Q: What does B3LYP-D4/C-PCM give for the second transition state in the aqueous oxidation of the Si-Ge bond of SiF3-GeH3 (a cluster model of SiGe) by HO2⁻ (3 further explicit waters, etchant at 1 mol/L, multistep oxidation; at this point: Ge-O forms, Si-Ge breaks, O-O breaks and H transfer)?
A: The Si–Ge distance to the leaving group is 2.537 Å and the magnitude of the unstable-mode frequency is 458 cm⁻¹.

Q: What does B3LYP-D4/C-PCM give for the second transition state in the aqueous oxidation of the Si-Ge bond of SiH(OH)2-GeH3 (a cluster model of SiGe) by H2O2 (3 further explicit waters, etchant at 1 mol/L, multistep oxidation; at this point: 2 H transfers)?
A: The Si–Ge distance to the leaving group is 2.428 Å and the magnitude of the unstable-mode frequency is 543 cm⁻¹.

Task: estimate the B3LYP-D4/C-PCM result for the second intermediate in the aqueous cleavage of the Si-Ge bond of SiH2(GeH3)-GeH3 (a cluster model of SiGe) by HF (3 further explicit waters, etchant at 1 mol/L, associative path; at this point: with the bond broken and a new group on the center).
Answer: Si–Ge distance to the leaving group 3.767 Å, Si-F bond length (entering group) 1.657 Å and ∠(new bond, bond to LG) 166 °

Q: What does B3LYP-D4/C-PCM give for the third transition state in the aqueous oxidation of the Si-Ge bond of SiH(GeH3)(OH)-GeH3 (a cluster model of SiGe) by peracetic acid (3 further explicit waters, etchant at 1 mol/L, multistep oxidation; at this point: Si-O forms, Ge-O forms, Si-Ge breaks and O-O breaks)?
A: The Si–Ge distance to the leaving group is 2.513 Å, the magnitude of the unstable-mode frequency is 493 cm⁻¹, the silicon–oxygen separation along the forming bond is 2.850 Å and the attack angle relative to the bond to the leaving group is 102 °.

Q: What does B3LYP-D4/C-PCM give for the intermediate in the aqueous cleavage of the Si-Ge bond of SiH3-GeH3 (a cluster model of SiGe) by HF (3 further explicit waters, etchant at 1 mol/L, associative path; at this point: adduct)?
A: The Si–Ge distance to the leaving group is 2.530 Å, the Si-F bond length (entering group) is 1.856 Å and the ∠(new bond, bond to LG) is 177 °.

Q: What does B3LYP-D4/C-PCM give for the third activated complex of the reaction in which an aqueous H2F3⁻ ion breaks the silicon–germanium bond of the SiGe model compound SiH2(GeH3)-GeH3 (3 further explicit waters, etchant at 1 mol/L, associative path; at this point: 4 H transfers)?
A: The Si–Ge distance to the leaving group is 3.681 Å and the magnitude of the unstable-mode frequency is 1140 cm⁻¹.

Q: What does B3LYP-D4/C-PCM give for the fourth transition state in the aqueous cleavage of the Si-Ge bond of SiF3-GeH3 (a cluster model of SiGe) by HF2⁻ (3 further explicit waters, etchant at 1 mol/L, associative path; at this point: 2 H transfers)?
A: The Si–Ge distance to the leaving group is 4.606 Å and the magnitude of the unstable-mode frequency is 547 cm⁻¹.

Q: What does B3LYP-D4/C-PCM give for the SiH(OH)2-GeH3 cluster model of SiGe at the second transition state of silicon–germanium bond scission by OH⁻ in aqueous medium (3 further explicit waters, etchant at 1 mol/L, associative path; at this point: Si-Ge breaks)?
A: The Si–Ge distance to the leaving group is 2.953 Å and the magnitude of the unstable-mode frequency is 114 cm⁻¹.

Task: estimate the B3LYP-D4/C-PCM result for the third transition state in the aqueous cleavage of the Si-Ge bond of Si(GeH3)(OH)2-GeH3 (a cluster model of SiGe) by F⁻ (3 further explicit waters, etchant at 1 mol/L, associative path; at this point: H transfer).
Answer: Si–Ge distance to the leaving group 4.155 Å and magnitude of the unstable-mode frequency 1330 cm⁻¹

Q: What does B3LYP-D4/C-PCM give for the first transition state in the aqueous cleavage of the Si-Ge bond of Si(GeH3)(OH)2-GeH3 (a cluster model of SiGe) by acid hydrolysis with H3O⁺ (3 further explicit waters, etchant at 1 mol/L, direct path with no adduct; at this point: Si-O forms, Si-Ge breaks and H transfer)?
A: The Si–Ge distance to the leaving group is 3.156 Å, the magnitude of the unstable-mode frequency is 84 cm⁻¹, the silicon–oxygen separation along the forming bond is 1.711 Å and the attack angle relative to the bond to the leaving group is 178 °.

Task: estimate the B3LYP-D4/C-PCM result for the second intermediate in the aqueous cleavage of the Si-Ge bond of Si(GeH3)2(OH)-GeH3 (a cluster model of SiGe) by water (3 further explicit waters, in pure water, associative path; at this point: adduct).
Answer: Si–Ge distance to the leaving group 2.532 Å

Task: estimate the B3LYP-D4/C-PCM result for the first transition state in the aqueous oxidation of the Si-Ge bond of Si(GeH3)2(OH)-GeH3 (a cluster model of SiGe) by H2O2 (3 further explicit waters, etchant at 1 mol/L, multistep oxidation; at this point: Si-O forms and H transfer).
Answer: Si–Ge distance to the leaving group 2.410 Å, magnitude of the unstable-mode frequency 426 cm⁻¹, silicon–oxygen separation along the forming bond 2.009 Å and attack angle relative to the bond to the leaving group 85 °

Task: estimate the B3LYP-D4/C-PCM result for the intermediate in the aqueous cleavage of the Si-Ge bond of SiH2(GeH3)-GeH3 (a cluster model of SiGe) by water (helped by H3PO4) (3 further explicit waters, etchant at 1 mol/L, direct path with no adduct; at this point: with the bond broken and a new group on the center) (remark: a structure keeps a stray imaginary mode).
Answer: Si–Ge distance to the leaving group 4.158 Å, Si-O bond length (entering group) 1.707 Å and ∠(new bond, bond to LG) 101 °

Task: estimate the B3LYP-D4/C-PCM result for the first transition state in the aqueous oxidation of the Si-Ge bond of Si(GeH3)(OH)2-GeH3 (a cluster model of SiGe) by ClO⁻ (3 further explicit waters, etchant at 1 mol/L, multistep oxidation; at this point: Si-O forms) (remark: the vibrations don't confirm a saddle).
Answer: Si–Ge distance to the leaving group 2.397 Å, magnitude of the unstable-mode frequency 25 cm⁻¹, silicon–oxygen separation along the forming bond 2.561 Å and attack angle relative to the bond to the leaving group 81 °

Task: estimate the B3LYP-D4/C-PCM result for TS2 (Si(GeH3)(OH)2-GeH3 + HF, Si–Ge cleavage, SiGe cluster model, aq.) (3 further explicit waters, etchant at 1 mol/L, associative path; at this point: Si-Ge breaks) (remark: the vibrations don't confirm a saddle).
Answer: Si–Ge distance to the leaving group 3.274 Å and magnitude of the unstable-mode frequency 7 cm⁻¹

Q: What does B3LYP-D4/C-PCM give for the first intermediate in Si–Ge bond rupture by aqueous HF2⁻ attack on a SiH2F–GeH3 cluster representing SiGe (3 further explicit waters, etchant at 1 mol/L, associative path; at this point: adduct)?
A: The Si–Ge distance to the leaving group is 2.400 Å.